Computed values

[harmonic transition-state theory on optB88-vdW//rev-vdW-DF2] SiH₂* → SiH* + H* on Co(0001) (remark: the same calculation in rev-vdW-DF2 missed its lab check on barriers; no saddle was found on the path): log10 of the rate constant of the forward reaction in s⁻¹ at 200 °C = 9.3, log10 of the rate constant of the forward reaction in s⁻¹ at 300 °C = 10.2, log10 of the rate constant of the forward reaction in s⁻¹ at 400 °C = 10.8, log10 k_b (s⁻¹ per site, unit coverages) at 300 °C = 8.5
[transition-state theory on r²SCAN+rVV10] amorphous InGaZnO₄ with 6.9×10¹⁴ OH/cm², reaction O-H* + HfCl4 → O-HfCl3* + HCl at a full inhibitor layer of butanethiol (bound by BuSH + OH* → C4H9S* + H2O; 5.2 per nm²), less one molecule per cell,, 1.16 nm² supercell, gas pressure 10 Pa (remark: not checked against measurements; from a constrained structure, not a true saddle; one patch of a glass that a learned potential made; the separated products may be too high; the slab has a lower form; the true top may be higher; with estimated vibrations): lg(r_net / s⁻¹) per site, competing pathways excluded, T = 150 °C = 2.7, lg(r_net / s⁻¹) per site, competing pathways excluded, T = 250 °C = 1.8, lg(r_net / s⁻¹) per site, competing pathways excluded, T = 350 °C = 1.2
[ωB97X-D3(BJ)] gaseous Si(OMe)3(O2CH), name: (formato)trimethoxysilane: ZPE = 4.208 eV
[r²SCAN+rVV10] monoclinic (P21/c) HfO2 with Sn on 6.25% of the cation sites, clamped to the polar phase's (111) plane at +2% biaxial strain, in its own lowest orientation, one quasi-random Hf30Sn2O64 cell: mean Bader net atomic charge on tin = 2.61 e, mean Bader net atomic charge on hafnium = 2.72 e, mean Bader net atomic charge on oxygen = -1.36 e